DFT results

| compound | symmetry | method | atomic volume [Å³ per atom] |
|---|---|---|---|
| Hg(AsF6)Cl | C2, monoclinic | r²SCAN | 16.1 |
| V12NiGe3 | Pmmm, orthorhombic | r²SCAN | 13.1 |
| La2Pt2Ag | P4/mbm, tetragonal | r²SCAN | 24.2 |
| Y4BiPTe2 | P2/m, monoclinic | r2SCAN+rVV10 | 28.0 |
| CaAuZn11 | C2/m, monoclinic | r²SCAN | 15.8 |
| Tl2Cu3RuF12 | C2/m | r2SCAN+U | 15.8 |
| Ba2GaSbS5 | Cmc21, orthorhombic | r2SCAN+rVV10 | 26.1 |
| CaMg6In6 | Immm, orthorhombic | r²SCAN | 24.1 |
| Ca2SnBi5 | Cmmm, orthorhombic | r2SCAN+rVV10 | 29.6 |
| Ca3Cu7Ge4 | Imm2, orthorhombic | r²SCAN | 16.6 |
| Sr2Pd3AuAs4 | P-4m2, tetragonal | r²SCAN | 20.4 |
| NiPdP | P4/nmm | r²SCAN | 12.8 |